First-principles data

According to PW91, a neutral H interstitial (H_{i}) in cubic diamond (C) (54-atom simulation cell) (remark: doubtful) has a net spin magnetisation per cell of 0.481 μ_B and a maximum local spin moment of 0.134 μ_B.
According to PBE, a neutral Al monovacancy (VAl) (site 2 of 3) in Al3Ga2InN6 in P3m1 (36-atom simulation cell) (remark: doubtful: the moment doesn't fit the electron count, so bands are partly filled on this k-mesh) has a net spin magnetisation per cell of 2.75 μ_B and a maximum local spin moment of 0.449 μ_B.
At the PBEsol level, Cd replacing In (CdIn) (site 1 of 3) in AlIn3O6 in R3 (1 out of 12) shows a net spin magnetisation per cell of 0.999 μ_B and a maximum local spin moment of 0.096 μ_B.
At the r2SCAN level, Mn substituting for Si (next to 4 Ge) in Ge2Si in C2/m (25% Mn) shows a net spin magnetisation per cell of 3.083 μ_B and a maximum local spin moment of 3.638 μ_B.
According to PW91, S replacing F (SF) in wurtzite LiF in P6_3mc (1 out of 18) has a net spin magnetisation per cell of 1 μ_B and a maximum local spin moment of 0.763 μ_B.
According to r2SCAN, Al replacing Si (AlSi) in LuLaSi2O7 in C2 (25% Al substitution) has a net spin magnetisation per cell of 0.992 μ_B and a maximum local spin moment of 0.188 μ_B.
According to r2SCAN, Sn replacing In (Sn_{In}) in VInO4-III (25% Sn substitution) (remark: doubtful: the moment doesn't fit the electron count, so bands are partly filled on this k-mesh) has a net spin magnetisation per cell of 0.787 μ_B and a maximum local spin moment of 0.188 μ_B.
According to SCAN, a neutral Bi-on-Te antisite defect (BiTe) (next to 3 Bi and 3 Sb) in a sheet of BiSbTe3 (20-atom simulation cell) (remark: doubtful: the moment doesn't fit the electron count, so bands are partly filled on this k-mesh) has a net spin magnetisation per cell of 0.778 μ_B and a maximum local spin moment of 0.114 μ_B.
According to PBEsol, a neutral Nb monovacancy (v_{Nb}) in NbVC2 in P-6m2 (36-atom simulation cell) (remark: doubtful) has a net spin magnetisation per cell of 0.029 μ_B and a spin polarization near the Fermi level of 1.36 %.
According to PBEsol, a neutral Te monovacancy (VTe) in LaTeCl in Pnma (24-atom simulation cell) (remark: doubtful: the moment doesn't fit the electron count, so bands are partly filled on this k-mesh) has a net spin magnetisation per cell of 0.874 μ_B and a maximum local spin moment of 0.056 μ_B.
According to PBEsol, N replacing O (NO) (site 1 of 9) in YLa5O9 in Cm (1 out of 18) has a net spin magnetisation per cell of 1 μ_B and a maximum local spin moment of 0.606 μ_B.
According to PBE+U, Al substituting for Mn in SrMnSbF in P4/nmm (1 in 8) (remark: doubtful: the moment doesn't fit the electron count, so bands are partly filled on this k-mesh) has a net spin magnetisation per cell of 4.222 μ_B and a maximum local spin moment of 4.567 μ_B.
At the HSE06 level, a neutral Cr-on-Si antisite defect (CrSi) in a sheet of CrSiTe3 (30-atom simulation cell) shows a net spin magnetisation per cell of 20 μ_B and a maximum local spin moment of 3.469 μ_B.
At the HSE03 level, a neutral Mn vacancy in MnB2 in P6/mmm (24-atom cell) shows a net spin magnetisation per cell of 4.091 μ_B and a maximum local spin moment of 3.400 μ_B.
According to r2SCAN, N replacing O (NO) in corundum-type In2O3 in R-3c (16.7% N substitution) has a net spin magnetisation per cell of 1 μ_B.
At the PBEsol level, a neutral Zn monovacancy (VZn) in ZnCdSSe in Pmc2_1 (32-atom simulation cell) (remark: doubtful: the moment doesn't fit the electron count, so bands are partly filled on this k-mesh) shows a net spin magnetisation per cell of 0.524 μ_B and a maximum local spin moment of 0.057 μ_B.